compound & space group & method & average DOS within approximately ±0.4 eV of the Fermi level [states/eV per atom] \\
\hline
Sc₈LiMg₃ & Cm, #8 & DFT-LDA & 1.345 \\